Computed values

Calculations on Sb on C's site in C [Fd-3m] (charge 0, spin 1/2, about C3v symmetry, nucleus: C with 4 C at 1.53 to 1.57 Å, 2.97 Å from the atom with the most spin, mean of 3 alike) with PBEsol on HSE06 geometries (remark: the cell is far too small for this state) yield an isotropic HFCC for ¹³C of 35.6 MHz, a b(¹³C) (where A∥ = a + 2b) of 0.76 MHz and a Voronoi spin population of the atom of 0.012 electrons.
With DFT-HSE06, we obtain for Si-site Mg in 3C-SiC (3C polytype, charge +1, spin 3/2, about Td symmetry, nucleus: C with 4 Si at 1.88 to 1.89 Å, 2.92 Å from the atom with the most spin, mean of 12 alike) an isotropic HFCC for ¹³C of 3.29 MHz, a b(¹³C) (where A∥ = a + 2b) of 1.96 MHz, a Voronoi spin population of the atom of 0.051 electrons, a net s-electron spin within the atom's projector augmented-wave sphere of 0.002 electrons and a p-orbital spin population in the atom's PAW sphere of 0.031 electrons.